Calculated properties

amorphous InGaZnO4 of low density (5.24 g/cm³), In atom (bonded to 5 O; 2.64 Å from the defect) at an O vacancy holding two H (charge +2; as one H on metal and a hydroxyl; the missing O was bonded to 2 In and 2 Zn; nearest metals In at 2.0 Å, In at 2.2 Å, Zn at 2.2 Å, Zn at 2.3 Å and Ga at 3.4 Å) by HSE06 on r2SCAN geometries (remark: such values missed their lab check, which had only other elements; a learned potential made the glass) → nuclear quadrupole interaction constant C_Q(¹¹⁵In) -230 MHz
Mo substituting for Si at the coincidence interface of tetragonal MoSi2(110) with β-Si3N4(0001), interface area per antisite atom 0.53 nm², commensurate at 3:1 surface cells, 29.9° twist, Si3N4 strains 3.1% / 2.8% by DFT (r2SCAN) (remark: not checked against measurements; an idealized interface, with no sites tried inside the Si3N4; the fracture surfaces are metastable) → free-surface segregation energy of an antisite atom from a substitutional site in bulk MoSi2 to the MoSi2 fracture surface (negative if bound) -2.88 eV
amorphous InGaZnO_x (In/Ga/Zn molar ratio 3/1/1), In atom (bonded to 6 O; 3.19 Å from the defect) at an O vacancy holding one H (charge +1; as H on metal; the missing O was bonded to 1 In and 3 Zn; nearest metals Zn at 2.0 Å, Zn at 2.1 Å, Zn at 2.4 Å, In at 2.5 Å and In at 3.0 Å) by DFT (r2SCAN) (remark: such values missed their lab check, which had only other elements; a learned potential made the glass) → nuclear quadrupole interaction constant C_Q(¹¹⁵In) -330 MHz, quadrupolar asymmetry parameter ηQ 0.46
OH-terminated amorphous SiO2 (4.1 OH/nm²), reaction O-H* + (O)2TaCl3* → (O)3TaCl2* + HCl (later ligand exchange; following O-H* + TaCl5 → O-TaCl4* + HCl and then O-H* + O-TaCl4* → (O)2TaCl3* + HCl; the grafted Ta is bonded to two O of the surface), in-plane supercell area 1.45 nm² by r2SCAN+rVV10 (remark: may be largely strain; one patch of a glass that a learned potential made) → zero-point energy correction to the reaction energy to the separated products -0.14 eV
hydroxylated α-Al2O3(0001) with a bridging OH density of 15.3 nm⁻², band of the O-H stretch of weakly hydrogen-bonded OH bonded to two Al (mixed with the O-H stretch of hydrogen-bonded OH bonded to two Al; one mode per cell) at the reacting site before the step O-H* + O-MoF5* → (O)2MoF4* + HF (earlier: MoF6 binds at O-H and loses F as HF), 1.4 nm² per periodic cell by r2SCAN+rVV10 → bond length averaged over the stretching bonds 0.962 Å, Cartesian interatomic force constant along the bond 48.9 eV/Å², HB length (H...F) 2.25 Å
vacancy on the Al sublattice at the Al-terminated (101) facet of D0_22-ordered Al3Ta, bulk-terminated, minimum-surface-energy termination by DFT (PBEsol) (remark: not checked against measurements; this ideal face wouldn't be stable in equilibrium) → effective formation energy, measured from the perfectly stoichiometric bulk crystal at 300 °C 0.34 eV
amorphous InGaZnO_x (In/Ga/Zn molar ratio 1/1/4), Ga atom (bonded to 4 O at 1.81 to 1.91 Å), pristine structure from quench run 2 by r2SCAN with semicore states (remark: such values missed their lab check; a learned potential made the glass) → C_Q(⁷¹Ga) 13.3 MHz
aqueous conversion of [WO2(HPO4)(OH)2(H2O)]²⁻ (distorted octahedral, singlet, ligand bound by 1 phosphoryl O, protonated at phosphoryl O) to [WO2(PO4)(OH)(H2O)]²⁻ (octahedral, singlet, ligand bound by 2 phosphoryl O), balanced by liquid water; ligand, in any protonation state: phosphate by LC-ωPBE-D3(BJ)/SMD//B3LYP-D4 with no outer waters (remark: not checked against measurements) → Gibbs energy change under standard-state conditions at 25 °C -4.0 kJ mol⁻¹
RuO4 adsorbed on Ru(0001), with a quarter layer of O in hcp hollows (2×2), coverage 0.99 per nm², intact by RPA@PBEsol//r2SCAN+rVV10 (remark: not checked against measurements; partly dissociated, with a bond stretched by over 18%; at best metastable, as a reacted form is lower in r2SCAN+rVV10) → adsorption energy E_ads (negative = exothermic) -3.52 eV
substitutional Al on an Ga site with added H near the amorphous Al2O3/amorphous InGa3Zn2O8 interface, at a depth of 0.3 Å in amorphous InGa3Zn2O8 from interface 1 by DFT (r2SCAN) (remark: one site in one model; not checked against measurements) → defect passivation energy, H2 molecule reference, mid-gap Fermi level of amorphous InGa3Zn2O8 (negative = energy released) -1.50 eV
clean Mo(110), reaction [C4H10N]* + MoO2Cl2 → Cl* + [C4H10N]MoO2Cl* at a full inhibitor layer of butylamine (bound by BuNH2 → C4H10N* + ½ H2; 5.9 per nm²), less one molecule per cell,, 1.54 nm² supercell, gas pressure 10 Pa by transition-state theory on rev-vdW-DF2//r2SCAN+rVV10 (remark: not checked against measurements; from a constrained structure, not a true saddle; the adsorbed precursor is ionized, so this holds only at about one per cell; the top may be a constrained point on the way into the layer; with estimated vibrations) → log10[k(400 °C)/s⁻¹] for the adsorbed precursor state reacting 4.5
the reaction Cu(hfac)(vtms)* → Cu(vtms)* + hfac* on Al-terminated θ-CuAl2(001), hfac: hexafluoroacetylacetonate, vtms: vinyltrimethylsilane, SiC5H12 by harmonic transition-state theory on RPBE//rev-vdW-DF2 (remark: the surface itself rearranges; the barrier may be too low, as DFT didn't follow the whole path; it probably has a faster way to split) → log10 kb (s⁻¹ per site, unit coverages) at 300 °C 3.3
gas-phase oxidative addition Rh(hfac)(CO)2 + H2 → RhH2(hfac)(CO)2, hfac: hexafluoroacetylacetonate by ωB97X-D3(BJ) → ΔS of reaction at 1 bar and 298 K -102.2 J/(mol K), zero-point energy correction to the reaction enthalpy 17.0 kJ mol⁻¹
electron-induced heterolysis Nb(NH2)3 → Nb(NH2)2⁺ + NH2⁻ in the gas phase by ωB97M-V//ωB97X-D3(BJ) (remark: not checked against measurements) → thermochemical threshold at 0 K 9.57 eV
SiH2Cl2 on Si(100)-(2×1) where every dimer carries one OH on one atom and one H on the other, the OH always on the same side of the row, coverage 0.85 × 10¹⁴ cm⁻², molecular state by RPBE-D3//r2SCAN+rVV10 (remark: not checked against measurements) → adsorption energy E_ads (negative = exothermic) -0.41 eV
SiH3CH3/NiSi2(111) (Si-terminated) by RPBE//rev-vdW-DF2 (remark: the same calculation in rev-vdW-DF2 missed its lab check) → E_ads (negative if bound) 0.14 eV, formation energy w.r.t. CH4(g) + SiH4(g) + H2(g) 0.46 eV
m-HfO2 (110) slab in vacuum (P21/c, 8 cation layers), double-sided H2O adsorption, 1 per side per 38 Å² cell by r2SCAN on r2SCAN+rVV10 geometries (remark: not checked against measurements) → excess energy over the bulk monoclinic (P21/c) polymorph and free H2O molecules at 0 K 242.0 meV per cation
SiCl3N(CH3)2/Mo3Si(110) (Si-terminated) by rev-vdW-DF2 (remark: this method missed its lab check; an adsorbed state has a lower form, perhaps behind a barrier) → E_ads (negative if bound) -0.80 eV, formation energy, gas references CH4, NH3, SiH4, HCl and H2 -1.89 eV
a 5-layer stack of WSe2 in AbA CaC AcA CaC AbA stacking, sites lettered from the bottom, anions in capitals by r2SCAN+rVV10 → in-plane lattice constant held at the single-layer value 3.303 Å
gaseous NbOBr2, name: dibromooxoniobium by ωB97X-D3(BJ) → R_Nb–O 1.672 Å, distance from central Nb to ligand Br 2.440 Å, Br–Nb–Br angle 129 degrees, angle Br-Nb-O 116 degrees
extra Cu atom in amorphous SiOₓ with x = 1.75, total cell charge -1, mean over cells of the lowest-energy site by DFT (r2SCAN) (remark: the glass is a bond-switching model) → total spin magnetic moment 0 μB
Al2Sc [Fd-3m], randomly distributed Sc vacancies, 5.9 defects per 100 lattice sites, i.e. 18% of the Sc sublattice by r2SCAN on PBEsol geometries → DOS at EF 0.52 states/(eV atom)
monoclinic β polymorph of Ga2O3 (C2/m) with O-site H doping (site fraction 2.78%, dopant density 1.6×10²¹/cm³), neutral impurity under periodic boundary conditions, site surrounded by 3 Ga (1 being tetrahedral), site-symmetry group m (Cs), cell held at the undoped r2SCAN lattice, without spin-orbit coupling by DFT (r2SCAN) (remark: the same calculation in HSE06 missed its lab check; another form is close in energy, and other methods may prefer it) → ΔEBM (pristine host, rigid-band model, equal electron density) 1.370 eV, m*_opt (undoped host, rigid bands, same electron concentration) 0.485 m_e, unscreened plasma frequency ħω_p (rigid-band model of the undoped host, same electron density) 2.12 eV
gaseous HfBr(NMe2)3, name: bromotris(dimethylamido)hafnium by binary-encounter-Bethe (BEB) theory on Hartree-Fock orbitals with an ωB97M-V threshold (remark: not checked against measurements; Hartree-Fock's electronic state may differ from DFT's) → σ_max (total electron-impact ionization) 31.7 Å², incident electron energy at maximum ionization cross section 72 eV